Calculated properties

- CsNiTiOF5 in Imma: r²SCAN+U electron effective mass along [100] 0.69 m0, electron mass parallel to the c-axis 26 m0
- Cu2MnCr3O8 in R-3m: r²SCAN+U free-carrier plasma frequency 0.45 eV, vF,rms 0.84 ×10⁵ m/s, λ × ρ0 217 ×10⁻¹⁶ Ω m², ωp,min 0.39 eV, maximum plasma frequency 0.55 eV, ρ × λ (best axis) 151 ×10⁻¹⁶ Ω m²
- Y2SnBi in Cmcm, 119Sn nuclear gamma resonance (NGR) spectrum: r²SCAN+rVV10 δ(Sn) relative to CaSnO3 or SnO2 1.90 mm/s, nuclear quadrupole splitting of Sn 1.31 mm/s, Vzz at the Sn nucleus -15.1 ×10²¹ V/m², asymmetry parameter of the electric field gradient at Sn 0.54
- PdAgZnIn in F-43m: DFT-r2SCAN C11 127 GPa, C12 116 GPa, C44 47.0 GPa